DFT results

Q: What does SOGGA give for molybdenum sesquioxide in R-3c?
A: The electronic DOS in a window of about ±0.2 eV centered on the Fermi energy is 0.155 states/eV per atom.

Q: What does MEAM (force field) give for CrMn5 in Amm2?
A: The shear modulus (VRH average) is 35.70 GPa, the E_Hill is 98.86 GPa, the largest normal-mode wavenumber at the simulation cell's Brillouin-zone center is 231.2 1/cm, the VRH Poisson's ratio is 0.385, the polycrystalline longitudinal elastic wave velocity vl is 5.113 km s⁻¹ and the vt (polycrystal) is 2.215 km s⁻¹.

Task: estimate the r2SCAN+rVV10 result for Si-site Ge in orthorhombic silicon disulfide (substitution level 1/16).
Answer: length of lattice vector a 5.552 Å, unit cell dimension b 9.523 Å, cell length c 5.545 Å, mean distance between the dopant and its 4 nearest neighbours 2.216 Å and ΔV_atom/V_atom 0.454 %

Q: What does r2SCAN give for Ru2Co3Al5 in P4/mmm?
A: The length of lattice vector a is 2.896 Å and the cell length c is 14.47 Å.